Q: What does r2SCAN+SOC give for Ti3Zn2Sn in P4/mmm?
A: The average DOS within approximately ±0.2 eV of the Fermi level is 0.847 states/eV per atom.

Q: What does DFT-PBEsol give for MgNi3Ag2 in P-3m1, No. 164 (constrained to the MgPd3Ag2 lattice)?
A: The average DOS within approximately ±0.2 eV of the Fermi level is 0.829 states/eV per atom.

Task: estimate the TM result for BaPt3Cu2 in P6/mmm, No. 191.
Answer: average DOS within approximately ±0.2 eV of the Fermi level 0.487 states/eV per atom

Q: What does rev-vdW-DF2 give for LaPdNi4 in Cmmm, No. 65?
A: The average DOS within approximately ±0.2 eV of the Fermi level is 1.134 states/eV per atom, the near-EF spin polarization is -26.71 % and the maximum atom-resolved spin moment is 0.294 μ_B.

Task: estimate the MGGAC result for ZrTiSi2 in Pmn21.
Answer: average DOS within approximately ±0.2 eV of the Fermi level 0.259 states/eV per atom

Q: What does WC give for VCoGe in P6_3/mmc, No. 194 ((0001) biaxial strain, ε = -0.8%) (remark: doubtful: the average over energy may be far from the value at the Fermi level itself, and can even change the other way)?
A: The average DOS within approximately ±0.2 eV of the Fermi level is 1.060 states/eV per atom.

Task: estimate the DFT-HSE06 result for LaPdMnGe2 in I-4m2, No. 119 (external pressure of 5 GPa).
Answer: average DOS within approximately ±0.2 eV of the Fermi level 0.231 states/eV per atom, near-EF spin polarization 15.86 % and maximum atom-resolved spin moment 4.228 μ_B

Q: What does r2SCAN+rVV10 give for ScTlTe3 in Cmc2_1, No. 36?
A: The average DOS within approximately ±0.2 eV of the Fermi level is 0.068 states/eV per atom.

Q: What does DFT (LDA) give for Ti4IrAg in P4/mmm, No. 123 (external pressure of 4 GPa)?
A: The average DOS within approximately ±0.2 eV of the Fermi level is 0.540 states/eV per atom.

Task: estimate the DFT (LDA) result for delafossite PdCoO2 in R-3m (at 5 GPa).
Answer: average DOS within approximately ±0.2 eV of the Fermi level 0.144 states/eV per atom

Task: estimate the OFR2 result for Ta2Mn3Be in R-3m, No. 166.
Answer: average DOS within approximately ±0.2 eV of the Fermi level 1.065 states/eV per atom

Task: estimate the DFT-HSE06 result for VPd2Ag in P4/mmm, No. 123.
Answer: average DOS within approximately ±0.2 eV of the Fermi level 0.587 states/eV per atom and mean Fermi velocity ⟨vF⟩ 5.422 10⁵ m/s